DFT results

| Crystal | Space group | Case | Functional | Remark | Result | measured |
|---|---|---|---|---|---|---|
| tetragonal Mg-Pt-Cu compound Mg4PtCu | I422 | compare: mixture | RPBE against the same mixture relaxed again | - | RPBE formation energy with respect to the mixture of competing phases 17 meV/atom | - |
| tetragonal ordered In0.5Al0.5Sb | P-4m2 | - | r²SCAN+rVV10 | - | magnetization M 0.00 μB/atom | - |
| SrAl4O7 | C2/c | - | the RPA on formation and cohesion (on r²SCAN's orbitals) | - | atomisation energy per atom within the random phase approximation (RPA) 6.03 eV/atom; RPA formation energy -3.39 eV/atom | - |
| trigonal LaCrTeO6 | P-31c | - | hybrid DFT (HSE06) | - | E (HSE06) 167 GPa; shear elastic modulus 64 GPa; bulk modulus 149.4 GPa; lowest shear modulus over all planes and directions 44.1 GPa | - |
| wurtzite GaN | P63mc | light: 405, lifetime: 1, gap: G0W0, bands: semilocal | G0W0@r²SCAN, with r²SCAN's spin-orbit correction | - | calculated bandgap of the PV cell absorber 3.50 eV | band gap = 3.39 eV (2H, 300 K) |
| hexagonal iron tin germanide Fe3SnGe2 | P6/mmm | - | DFT (r2SCAN) | - | cell volume per atom 15.7 Å3/atom | - |
| triclinic Fe-Co-Ni compound FeCo4Ni7 | P-1 | - | DFT (r2SCAN) | - | ρ_calc 9.09 g/cm3; signed distance to the hull of all other phases (positive above) 31 meV/atom; E_coh 4.71 eV/atom; DOS(EF) 0.79 per eV per atom | - |
| La3YO6 | R-3 | - | SCAN | - | heat of formation -3.77 eV/atom | - |
| cubic barium cobalt hydride Ba2CoH6 | Fm-3m | - | DFT (r2SCAN) | - | heat of formation -0.55 eV/atom | - |
| monoclinic titanium vanadium oxide TiV3O9 | C2/m | - | r²SCAN+U | - | heat of formation -2.54 eV/atom | - |
| cubic SrMn7O12 | - | - | r²SCAN+U | - | magnetization M 1.35 μB/atom | - |
| tetragonal calcium beryllium nitride Ca2BeN2 | I4/mmm | - | DFT (r2SCAN) | - | wavenumber of the strongest IR band 264 cm⁻¹; integrated molar absorption coefficient of the strongest IR line 1881 km/mol per formula unit; ΣI_IR/V (all modes) 61.34 km/mol per Å³; relative contribution of the strongest band to the total infrared intensity 42 %; maximum zone-center phonon frequency without the nonanalytic correction 1228 cm⁻¹ | - |
| Ti5TaC6 | C2/m | - | r²SCAN+DMFT at 600 K with a fixed double counting, paramagnetic | - | DMFT bandgap Eg in the PM phase 0.0 eV; ratio of the DMFT effective mass to the band mass 1.05; DMFT Sommerfeld coefficient Cel/T per formula unit 5.4 mJ/(mol K²); largest DMFT instantaneous on-site magnetic moment (z component) 1.48 μ_B; max. long-lived local moment mz (DMFT, PM phase) 0.01 μ_B | - |
| orthorhombic yttrium gold sulfide Y2AuS | Cmcm | - | DFT (r2SCAN) | - | ρ_calc 7.41 g/cm3; signed distance to the hull of all other phases (positive above) 5 meV/atom; E_coh 5.26 eV/atom; DOS(EF) 0.47 per eV per atom | - |
| trigonal HgPdTeO6 | P-31c | - | hybrid DFT (HSE06) | - | calculated bandgap energy 2.91 eV | - |
| monoclinic sodium orthoborate | P2_1/c | - | diffusion Monte Carlo on cohesion (with LDA's fixed nodes) | - | atomisation energy per atom calculated with diffusion QMC 4.65 eV/atom | - |
| Zn2SiO5 | Imm2 | - | r²SCAN+rVV10 | - | ρ_calc 3.69 g/cm3; signed distance to the hull of all other phases (positive above) 122 meV/atom; E_coh 4.69 eV/atom | - |
| monoclinic ZnVAs2S6 | C2 | - | G0W0@HSE06 | - | G0W0/HSE06 lowest spin-allowed direct bandgap 1.78 eV; CBM spin splitting ΔE_CBM (G₀W₀/HSE06) 0.00 eV; QP energy gap Eg from HSE06-based G0W0 1.67 eV; VBM spin splitting (G0W0, HSE06 starting point) 0.00 eV | - |
| tetragonal scandium chromium silicide Sc2Cr3Si4 | P4_12_12 | - | DFT (r2SCAN) | - | ρ_calc 4.56 g/cm3; signed distance to the hull of all other phases (positive above) -13 meV/atom; E_coh 4.66 eV/atom; DOS(EF) 0.20 per eV per atom | - |
| rhombohedral zinc manganese titanium oxide ZnMnTi2O6 | R-3 | - | r²SCAN+U | - | magnetization M 0.00 μB/atom | - |
| orthorhombic gadolinium uranium selenide GdUSe4 | Imm2 | - | a test of r²SCAN's magnetic order (no splitting calculated) | not an altermagnet | HSE06 mean altermagnetic band splitting 0.000 eV | - |
| tetragonal MgBeSi2P4 | I-4 | - | an optimally tuned hybrid (PBE-based) | - | calculated difference between the minimum direct gap and the fundamental gap with the optimally tuned hybrid functional 0.00 eV; tuned amount of Fock exchange in the short range 24.6 %; Wannier function spread (tuning orbital) 2.75 Å² | - |
| tetragonal BeCdGe2As4 | I-4 | - | r²SCANh | - | cell volume per atom 22.3 Å3/atom | - |
| trigonal Ca3Al3SbSi2O14 | P321 | - | hybrid DFT (HSE06) | - | calculated bandgap energy 6.00 eV | - |